Task: estimate the PBEsol result for MgZnCd5Te7 in Cm, no. 8.
Answer: average distance from Mg to its 4 nearest neighbors 2.777 Å and average distance from Zn to its 4 nearest neighbors 2.658 Å